{"formula": "zinc-blende InSb", "sg": "F-43m", "case": "Ag on In's site", "xc": "HSE06", "remark": "this charge state isn't settled", "d_NN(Ag–Sb) at q = 0 [Å]": 2.69, "Ag off-site displacement, q = 0 [Å]": 0.07, "d_NN(Ag–Sb) at q = -1 [Å]": 2.70, "Ag off-site displacement, q = -1 [Å]": 0.05, "d_NN(Ag–Sb) at q = -2 [Å]": 2.69, "Ag off-site displacement, q = -2 [Å]": 0.04}